Q: What does r2SCAN with HSE06 band edges give for Ti on Y's site in rhombohedral YOF (R-3m) (remark: this method missed its lab check)?
A: The q_max (stable charge states) is 1 e and the lower limit of the stable charge states is -1 e.

Q: What does r2SCAN + transition-state theory with a kT/h prefactor give for a Si dangling bond (backed by three Si, a model of the Pb1 centre) near the interface of SiO2 on Si(001) (0.6 Å into the Si from interface 2, total charge 0, reaction: Si-H + H2O → Si-OH + H2) (remark: one path at one site in one model; the products have a lower arrangement; not checked against measurements)?
A: The log10 of the reverse-reaction rate per second with zero-point vibrational energy correction, 125 °C is -6.0 and the log10 of the reverse-reaction rate per second with zero-point vibrational energy correction, 400 °C is 1.9.

Q: What does r2SCAN+rVV10 on rescaled rev-vdW-DF2 geometries give for Br substituting for one Ta atom at a depth of 4.2 Å in Si-terminated TaSi₂(101̄2) (Br relaxes off the site) (remark: the same calculation in rev-vdW-DF2 missed its lab check on pure metals; a host atom moved far off its site)?
A: The substitution energy of Br for Ta (Br referenced to gas-phase HBr minus ½ H₂, Ta to solid Ta) is 6.35 eV.

Task: estimate the DD-r2SCAN result for a molybdenum substitutional on indium (Mo_In) in bixbyite diindium trioxide (Ia3̄, no. 206) (on the In site with 6 O neighbours at a mean 2.19 Å, net spin 1 μB at charge +2 and 2 μB at charge +1, in a metastable form at charge +2) (remark: from an extrapolated curve; such barriers missed their lab check, and real ones can be far lower).
Answer: Eb,n (classical, CC diagram, q = +2 before capture) 0.00 eV